{"formula": "beta-Ga2O3", "case": "(H_i–V_Ga) defect complex, gallium site having 4 oxygen neighbours, mean distance 1.84 Å, excess of spin-up over spin-down worth 1 μB at charge -1 and 0 μB at charge -2, charge -2 relaxed to a metastable form", "xc": "DFT-r2SCAN", "remark": "such values missed their lab check", "lattice relaxation energy in charge state -1, starting from the relaxed structure of charge state -2 [eV]": 0.90, "S (q = -1, from the q = -2 geometry)": 21, "ħΩ (charge -1, -1/-2 configuration coordinate) [meV]": 34, "lattice relaxation energy in charge state -2, starting from the relaxed structure of charge state -1 [eV]": 1.16, "S (q = -2, from the q = -1 geometry)": 26, "ħΩ (charge -2, -1/-2 configuration coordinate) [meV]": 39}